[HSE06] C on Si's site near the interface of SiO2 on 4H-SiC(1-100), 0.3 Å into the amorphous SiO2 from interface 1, at a site bonded to 1 C + 3 O (remark: one site in one model; involves a charge that breaks a bond of the interface's own): integrated spin density in charge state -2 = 0.00 μ_B, d_min of the C atom (bond to O, q = -2) = 1.357 angstrom, IAO charge of the C atom, charge state -2 = 0.62 e
[r²SCAN+rVV10//rev-vdW-DF2] surface reaction HCHO_ads → CH2_ads + O_ads on single-crystal Rh(100) (remark: the same calculation in rev-vdW-DF2 missed its lab check): activation barrier relative to the adsorbed reactant = 1.11 eV, saddle-point energy with respect to the gaseous reactant = -0.74 eV
[PBEsol on HSE06 geometries] Si, substitutional Au impurity neighboring Cr in an interstitial position (Au_Si–Cr_i), charge -1, spin 2, about Cs symmetry, nucleus: Au with 4 Si at 2.32 to 2.48 Å and 1 Cr at 2.59 Å, part of the defect, 2.59 Å from the atom with the most spin (remark: transition-metal guests' couplings missed their lab check; not a gapped ground state in this method; sensitive to the k-mesh; rough, as it's sensitive to the k-mesh): ¹⁹⁷Au isotropic hyperfine coupling constant = 13.8 MHz, ¹⁹⁷Au anisotropic hyperfine coupling b (A_∥ = a + 2b) = -1.20 MHz
[ωB97M-V//ωB97X-D3(BJ)] gas-phase dissociation Mo(NCMe)2 → Mo(NCMe) + MeCN, NCMe: acetonitrile (remark: not checked against measurements): D_0 = 1.71 eV
[r²SCAN+rVV10 with PBEsol's Born charges and ε∞] periodically repeated stack of (100)-oriented TiO2 and HfO2 layers on a common anatase lattice, 2 and 1 cation planes in turn, stress-free, space group Imma, the ideal anatase cell's axes, single domain at 0 K and fixed strain (remark: this method missed its lab check; functionals give different space groups): Tr(ε_static)/3 = 54.5, out-of-plane static dielectric constant = 48.9, static relative permittivity along the a axis = 48.9, static ε_r along b = 90.5, static ε_r along c = 24.2
[HSE06] an N vacancy near the interface of Si3N4 on Si(111), 2.4 Å into the amorphous Si3N4 from interface 1, at a site bonded to 3 Si (remark: one site in one model; one charge is only metastable; this method missed its lab check; includes rebonding): charge transition level above the Si VBM for 0 → +1, at the fixed geometry of the initial charge state = -0.14 eV, lattice relaxation energy following the vertical 0 → +1 transition = 2.79 eV, offset ΔQ of the potential energy minima in the configuration coordinate diagram, +1/0 = 5.6 amu^½ Å
[TASK] Si(001)/Si2N2O interface, Si dangling bond (backed by three Si, a centre of the Pb family) with N in place of the Si near the interface, 0.9 Å into the Si from interface 1 (remark: one site in one model; the defect moves or rebonds away from this site; the same calculation in HSE06 missed its lab check): thermodynamic charge-state transition energy (+2/0) from the top of the silicon valence band = 0.07 eV
[PBEsol ΔSCF on r²SCAN geometries] monoclinic HfO2(010) between Mo(110) electrodes with 5.6 more O per nm², Hf atom (bonded to 7 O at 1.97 to 2.34 Å; bonded to the added O; 2.8 Å into the monoclinic HfO2(010) from the electrode's outer plane) at interstitial O (3.8 Å into the monoclinic HfO2(010) from the electrode's outer plane) in a stack (remark: atoms' shifts narrowly missed their lab check; one small model of the interface; includes a wider rearrangement of the stack; atoms move off their sites; without the defect, a final state screened by an electron from the metal, up to 1 eV under the poorly screened one; a final state screened by an electron from the metal, up to 1 eV under the poorly screened one; the frozen core made Hf's shifts 21% too large in test molecules): ΔE_B(Hf 4f) relative to the same atom in the defect-free system = 0.05 eV, Hf 4f core-level shift in the initial-state approximation, with respect to the same atom in the absence of the defect = -0.13 eV, Hf 4f chemical shift due to final-state effects, relative to the same atom in the defect-free system = 0.18 eV
[RPBE on rescaled r²SCAN geometries] AlTiN2 (space group I41/amd), He in an interstitial position (He_i), most stable site, He taken from He gas (remark: not checked against measurements): dissolution energy neglecting zero-point vibrations = 5.17 eV, zero-point-corrected dissolution energy (zero-point term from r²SCAN) = 5.33 eV
[RPBE on r²SCAN geometries] ZrN (space group Fm-3m), Cr in an interstitial position (Cr_i) (remark: not checked against measurements): Cr defect formation energy (reference: elemental bulk Cr) = 7.24 eV
[harmonic transition-state theory on rev-vdW-DF2] reaction C2H4* → 2 CH2* on Al-terminated D023-ZrAl3(110) (remark: this method missed its lab check on barriers): log10(k_1/s⁻¹), forward step, T = 200 °C = -3.7, log10(k_1/s⁻¹), forward step, T = 300 °C = -0.7, log10(k_1/s⁻¹), forward step, T = 400 °C = 1.4, log10 of the reverse rate coefficient in s⁻¹ per surface site at 300 °C, for unit coverages of the reacting species = -6.5, reactive sticking coefficient at 300 °C (log10) = -8.6
[optB88-vdW//rev-vdW-DF2] the reaction AlH3(N(CH3)3)* → AlH3* + N(CH3)3* on Al/Cu-terminated θ-CuAl2(101) (remark: the same calculation in rev-vdW-DF2 missed its lab check; the barrier may be far too high, as the path may not begin at the reactant's lowest pose; it probably has a faster way to split): saddle-point energy with respect to the gaseous reactant = -0.54 eV
[HSE06] Ga3AlP4 (space group P-43m), interstitial Mg, an ordered alloy, with the pure elements as reservoirs (remark: a lower state may be missing; not checked against measurements): defect formation energy at mid-gap = 1.66 eV, defect charge state q (E_F at midgap) = 2 e, formation energy in the +2 charge state with the Fermi level at the valence band maximum = -0.63 eV, formation energy in the 0 charge state with the Fermi level at the valence band maximum = 2.96 eV
[ωB97X-D3(BJ)] gas-phase abstraction pathway from Al(CH3)2Cl + CF3 to Al(CH2)(CH3)Cl + CHF3: reaction entropy ΔS_r (298 K, 1 bar) = -5.6 J/(mol K), ΔZPVE from reactants to products = 2.1 kJ/mol
[LAK on r²SCAN geometries] amorphous In-Ga-Zn oxide (In:Ga:Zn = 2:3:1), Zn atom (bonded to 4 O; 3.53 Å from the defect) at an O vacancy (charge 0; the missing O was bonded to 2 In and 1 Ga; nearest metals Ga at 1.5 Å, In at 1.7 Å, In at 2.5 Å, Ga at 2.8 Å and Zn at 3.1 Å) (remark: such values missed their lab check; a learned potential made the glass): ⁶⁷Zn NQCC (C_Q) = 6.9 MHz
[ωB97X-D3(BJ)] the gas-phase protolysis Ga(C2H5)2(NH2) + NH3 → Ga(C2H5)(NH2)2 + C2H6: reaction entropy ΔS_r (298 K, 1 bar) = 22.1 J/(mol K), ΔZPVE from reactants to products = 0.8 kJ/mol
[PBEsol on rescaled r²SCAN geometries] MoP (space group P-6m2), one B atom captured by the P monovacancy, B next to 6 Mo, including the vacancy's formation, B taken from B2H6 with release of H2, removed P referred to the pure element (remark: not checked against measurements): dissolution energy neglecting zero-point vibrations = 1.27 eV, zero-point-corrected dissolution energy (zero-point term from r²SCAN) = 0.92 eV
[r²SCAN ΔSCF on r²SCAN+rVV10 geometries] α-Al2O3 (0001) (hydroxylated, bridging OH: 15.3 nm⁻²), C atom (in C12H29N3Ta; bonded to N and 3 C) of the adsorbed product of the step O-H* + Ta(NtBu)(NEt2)3 → O-Ta(NtBu)(NEt2)2* + HNEt2, coverage 0.73 per nm² (remark: its lab check passed, but had no case like this; the product may have lower forms): C 1s core ionization energy (relative to the vacuum level of the surface with no adsorbate, calibrated using one experimental peak) = 289.75 eV
[rev-vdW-DF2] splitting of adsorbed SiI3OCH3 into adsorbed SiI2OCH3 and one iodine adatom on the silicon-terminated (210) face of HfSi (axis lengths b < c < a) (remark: this method missed its lab check; it probably has a faster way to split): saddle-point energy with respect to the gaseous reactant = -2.59 eV
[r²SCAN] AlFe (space group Pm-3m), in tension along [110], other stresses relaxed (remark: a lower, probably false magnetic state was set aside; run without spin, though a magnetic state lies lower at the highest stress; past the first instability in r2SCAN): ΔV/V_0 at 22.5% tensile strain = 15.9 %, ΔV/V_0 at 25% tensile strain = 18.0 %, ΔV/V_0 at 27.5% tensile strain = 19.9 %, ΔV/V_0 at 30% tensile strain = 22.1 %, ΔV/V_0 at 32.5% tensile strain = 23.9 %
[HSE06] V_N carrying 2 extra H atoms near the Si3N4 interface with the polar faces of GaN, 5.1 Å into the amorphous Si3N4 from interface 1, the Ga face, (0001), of GaN against Si3N4 (remark: one site in one model; includes a wider rearrangement of the stack; the passivant doesn't stay bonded at the defect; not checked against measurements): E_bind(2 H) referenced to free atoms, positive for binding, q = +1 for both initial and final states = 5.35 eV, binding energy relative to 2 free H atoms (positive if bound), Fermi level at mid-gap of GaN = 5.61 eV, binding energy relative to 2 atomic H (positive if bound), E_F = E_VBM + E_g of GaN = 4.49 eV
[r²SCAN ΔSCF on r²SCAN+rVV10 geometries] hydroxylated wz-ZnO(0001) (5.6 μ-OH nm⁻²), surface O atom (bonded to Zn, and to Zr of the adsorbate; 0.6 Å above the adsorbate-free surface's top heavy atom) beside the adsorbed product of the step O-H* + ZrCp(NMe2)3 → O-Zr(C5H5)(NMe2)2* + HNMe2, coverage 0.92 per nm² (remark: its lab check passed, but had no case like this; the slab has an unscreened polarization field; the product may have lower forms): screening component of the substrate-referenced oxygen 1s binding-energy shift = 0.05 eV
[HSE06] ferroelectric NbLiO3, substitutional Rh impurity at the Nb site (Rh_Nb), with the pure elements as reservoirs (remark: a lower state may be missing; a hybrid suits this metal reservoir poorly; not checked against measurements): formation energy in the -3 charge state with the Fermi level at the valence band maximum = 17.87 eV
[r²SCAN+rVV10] H/Mo(100) with 1.3 H atoms nm⁻² adsorbed on the originally clean surface, reaction H(g) → H(surface), 0.79 nm² cell (remark: this method missed its lab check; r2SCAN+rVV10's magnetism here may be an artefact): average reaction energy from zero to this coverage = -3.17 eV
[r²SCAN+rVV10//rev-vdW-DF2] reaction IrO(EtCp)* → IrO* + (EtCp)* on Ir(100) (remark: this method puts whole depositions too far uphill; an adsorbate's ring lies on the surface, and has nearly left its metal): reaction energy with each species adsorbed separately = -1.43 eV
[PBEsol] Sc-doped m-ZrO2 (P21/c), 12.5 cat% Sc, with 3.12% compensating O vacancies, clamped to the polar phase's (001) plane at -2% biaxial strain, in its own lowest orientation, one quasi-random Zr28Sc4O62 cell (remark: not checked against measurements; the polar phase is strongly distorted): energy relative to the polar orthorhombic Pca2_1 film = -21.9 meV per formula unit
[TASK] F-decorated V_O near the interface between SiO2 and the polar GaN surfaces, 1.4 Å into the amorphous SiO2 from interface 2, the N face, (000-1), of GaN against SiO2 (remark: one site in one model; its depth differs with its charge; the same calculation in HSE06 missed its lab check): +1/-1 CTL relative to the GaN VBM = 2.80 eV
[r²SCAN] alpha-quartz SiO2 (space group P3221), Al on Si's site next to interstitial K, charge 0 (remark: such values missed their lab check): initial-state O 1s core-level binding energy shift relative to the pristine crystal, averaged over 2 atoms at 3.0 Å from the defect center (higher value of 2 inequivalent site types at that distance) = 0.07 eV, initial-state shift in O 1s core-electron binding energy (ΔCEBE) from its perfect-crystal value, for a single atom 3.3 Å from the defect center = 0.19 eV, initial-state shift in O 1s core-electron binding energy (ΔCEBE) from its perfect-crystal value, for a single atom 3.6 Å from the defect center = 0.45 eV, initial-state shift in O 1s core-electron binding energy (ΔCEBE) from its perfect-crystal value, for a single atom 3.7 Å from the defect center = 0.51 eV, initial-state shift in O 1s core-electron binding energy (ΔCEBE) from its perfect-crystal value, for a single atom 3.8 Å from the defect center = 0.50 eV, initial-state shift in Si 2p core-electron binding energy (ΔCEBE) from its perfect-crystal value, for a single atom 4.0 Å from the defect center = -0.65 eV
[HSE06 on r²SCAN geometries] amorphous In-Ga-Zn oxide (In:Ga:Zn = 3:2:1), O atom (bonded to 2 In and 2 Ga; 3.71 Å from the defect) at an O vacancy holding one H (charge +1; as H on metal; the missing O was bonded to 1 In, 1 Ga and 1 Zn; nearest metals Ga at 1.7 Å, In at 2.0 Å, Zn at 3.2 Å, Ga at 3.2 Å and In at 3.7 Å) (remark: such values missed their lab check; a learned potential made the glass; includes a lasting rearrangement of the glass; the sign means little, as η is near 1): C_Q(¹⁷O) = 2.28 MHz
[r²SCAN+rVV10] a 2-atom W cluster on bare monoclinic WO3(001), lowest heaped or upright form (remark: may include a change of the surface itself; an atom lies within the surface): shortest W-W distance in the cluster = 2.26 angstrom, d_min to surface O = 1.92 angstrom, net atomic charge summed over the cluster, Bader method = 2.60 e, cluster net spin magnetic moment from Hirshfeld analysis = 0.0 μ_B, energy to detach the cluster from the support with its shape held frozen (positive if bound) = 8.19 eV
[HSE06] rutile SnO2 (space group P42/mnm), Co on Sn's site, charge -1, spin 2, about D2h symmetry, nucleus: O with 1 Co at 2.01 Å and 2 Sn at 2.05 Å, 2.01 Å from the atom with the most spin, mean of 2 alike: PAW-sphere p spin population of the atom = 0.101 electrons
[rev-vdW-DF2] solid Hf(C11H23N2)(C5Me5)(Me)2 (C11H23N2 has SMILES CCN=C([N-]C(C)(C)C)C(C)(C)C), molecular crystal, space group P21/c, 4 formula units per primitive cell, hypothetical packing copied from the Zr analogue, an ordered model of a disordered crystal (remark: this method missed its lab check on differences between like compounds; this functional's sublimation energies depend on the pseudopotentials): magnitude of the static lattice energy (vibrations neglected) = 136.5 kJ/mol, sublimation enthalpy at 298 K, estimated as the static lattice energy magnitude minus 2RT = 131.6 kJ/mol, cohesive energy of the crystal relative to unrelaxed molecules = 140.1 kJ/mol, negative of the intramolecular strain energy in the crystal = -3.6 kJ/mol